At the DFT (r2SCAN) level, an In atom (neighbours O at 2.05, 2.11, 2.14, 2.16 and 2.48 Å; nearest metal Ga at 3.05 Å; 6.65 Å from the defect) at an O vacancy holding one H (charge 0; as H on metal; the missing O was bonded to 1 In, 1 Ga and 1 Zn; nearest metals Zn at 1.9 Å, In at 2.3 Å, Ga at 3.2 Å, In at 3.7 Å and In at 3.8 Å) in low-density non-crystalline InGaZnO4 (mass density 5.24 g/cm³) (remark: a learned potential made the glass; it may ionize in a larger cell; this form is never the stable one in HSE06) shows a s contribution to the local spin moment in the PAW sphere of 0.019 electrons, a p-projected spin density integrated over the atomic PAW sphere of 0.003 electrons and an atomic d spin population ρd within the PAW radius of 0.000 electrons.